With PET-MAD-S 1.6 (machine-learned potential), we obtain for a (10-11)-oriented PtTe surface (R-3m) (13.5 Å thick) a surface energy σ of 0.81 J/m².